At the DFT (LDA) level, Mg4SnZnO6 (P-3m1) shows a hole mass (harmonic mean over directions) of 1.567 m_e.

At the HSE06+D3 level, Sr2TeBr2 (R-3m) (+2.25% uniaxial strain along [0001]) shows a volume of 38 Å³/atom.

According to SCAN+rVV10, ordered Ba₀.₂₅Sr₀.₅Ca₀.₂₅Se (No. 65) (remark: doubtful) has a mean electron mass of 0.40 m_e.

According to M06-HF, Au₂ZnSiTe₄ (No. 121) has a calculated band gap of 4.8 eV.